| crystal | system | functional | average hafnium–chlorine bond length [angstrom] | average hafnium–carbon bond length [angstrom] | minimum intermolecular C–H distance [angstrom] | minimum intermolecular Cl–H distance [angstrom] | minimum intermolecular Cl–C distance [angstrom] | minimum intermolecular Hf–Cl distance [angstrom] |
|---|---|---|---|---|---|---|---|---|
| solid Hf(C5H4Me)2Cl2 | molecular solid, orthorhombic Pnma, 4 formula units per unit cell | rev-vdW-DF2 | 2.433 | 2.495 | 2.67 | 2.79 | 3.55 | 4.15 |